Simulation summary

compound & system & method & remark & result \\
\hline
As vacancy near the interface of pseudomorphic In$_{0.5}$Ga$_{0.5}$As on InP(001) & 3.7 Å into the In0.5Ga0.5As from interface 1, at a site bonded to 2 Ga + 2 In & HISS & one site in one model; a metastable level in HSE06; the same calculation in HSE06 missed its lab check & (+3/+2) charge transition level above the VBM of In$_{0.5}$Ga$_{0.5}$As 0.23 eV \\
C on Ga's site near the interface of Al2O3 on cation-terminated In0.5Ga0.5As(001) & 2.9 Å into the In0.5Ga0.5As from interface 1, the upper cation-terminated (001) face of In0.5Ga0.5As against Al2O3 & r2SCAN meta-GGA & one site in one model; one charge is only metastable; includes a wider rearrangement of the stack; the defect moves or rebonds away from this site; the same calculation in HSE06 missed its lab check & (+2/+1) charge transition level above the VBM of In$_{0.5}$Ga$_{0.5}$As -0.33 eV; (+1/0) charge transition level above the VBM of In$_{0.5}$Ga$_{0.5}$As 0.54 eV; (+1/-1) charge transition level above the VBM of In$_{0.5}$Ga$_{0.5}$As 0.61 eV; (0/-1) charge transition level above the VBM of In$_{0.5}$Ga$_{0.5}$As 0.69 eV \\